DFT results

According to HSE06 ΔSCF on r²SCAN+rVV10 geometries, an N atom (bonded to 2 C and Hf; one of 3 alike) of intact adsorbed Hf(NEtMe)4 on OH-terminated amorphous SiO2 (4.1 OH nm⁻²) (surface coverage 0.69 nm⁻²) (remark: its lab check passed, but had no case like this; one small patch, and a learned potential made the glass; the surface is metastable, as it has a lower form; at best metastable, as a reacted form is lower) has a N 1s binding energy (referenced to the vacuum level of the adsorbate-free surface, calibrated to one measured line) of 403.07 eV.
According to PBEsol ΔSCF on r²SCAN+rVV10 geometries, an N atom (in Cl4H5HfN3Ta; bonded to 2 H, Ta and Hf) of the adsorbed product of the step Hf-N-H* + TaCl5 → Hf-N-TaCl4* + HCl (earlier: HfCl4 binds at N-H and loses Cl as HCl, then NH3 replaces the grafted group's Cl with NH2, releasing HCl (three times)) on β-Si3N4(0001) surface with 6.0 NH2 and 6.0 NH groups per nm² (surface coverage 0.67 nm⁻²) (remark: its lab check passed, but had no case like this; the product may have lower forms) has a N 1s binding energy (referenced to the vacuum level of the adsorbate-free surface, calibrated to one measured line) of 401.73 eV and a XPS chemical shift of N 1s from the substrate component of 1.18 eV.